Formula, Symmetry, Theory, Average volume per atom [Å³ per atom]
Al4HgSb4Te, "R3m, no. 160", GGA-PBEsol, 30.2